Calculated properties

r2SCAN+rVV10 gives CaRh4Bi12 in Im-3 a ΔEf of -0.3 eV/atom.